| crystal | system | theory | remark | result |
|---|---|---|---|---|
| an O vacancy with added H and F near the interface of amorphous HfO2 on amorphous InGa3Zn2O8 | 0.7 Å into the amorphous InGa3Zn2O8 from interface 1 | TASK | one site in one model; one charge is only metastable; the glass itself may hold the carrier; the passivant doesn't stay bonded at the defect; the same calculation in HSE06 missed its lab check | Fermi level above the amorphous InGa3Zn2O8 VBM at which charge states +2 and +1 have equal formation energy 3.52 eV |
| oxygen vacancy with incorporated hydrogen near the interface between amorphous Al2O3 and the amorphous InGa3Zn2O8 beneath it | z = 5.2 Å into amorphous Al2O3, with z = 0 at interface 1 | HSE06 | one site in one model; the passivant doesn't stay bonded at the defect; this method missed its lab check | Fermi level above the amorphous InGa3Zn2O8 VBM at which charge states +3 and +1 have equal formation energy 2.57 eV |